Simulation summary

Calculations on WMoN (Imma) (+1.5% shear strain between [100] and [001]) with DFT (PBEsol) yield an average nearest-neighbor distance ⟨d_NN⟩ of 2.102 angstrom, a d_min(W–first shell) of 2.099 angstrom and a maximum first-shell W–neighbour separation r_max of 2.109 angstrom.
Calculations on GaSbP2 (P-4m2) (on the lattice of GaAlP2) with DFT (PBE) yield an average nearest-neighbor distance ⟨d_NN⟩ of 2.326 angstrom and a mean bond length between the Sb site and its 4 nearest neighbours of 2.525 angstrom.
With DFT (PBE), we obtain for ordered BaZr0.5Ti0.5O3 (P4/mmm) (+1.6% uniaxial strain along [001], other dimensions held) an average nearest-neighbor distance ⟨d_NN⟩ of 2.213 angstrom, a d_min(Ba–first shell) of 2.911 angstrom and a maximum first-shell Ba–neighbour separation r_max of 2.949 angstrom.
Calculations on Ba4P2FCl (C2/m) (+1% biaxial strain in the (010) plane, other dimensions held) with DFT (PBEsol) yield an average nearest-neighbor distance ⟨d_NN⟩ of 3.152 angstrom, a d_min(Ba–first shell) of 3.129 angstrom and a maximum first-shell Ba–neighbour separation r_max of 3.298 angstrom.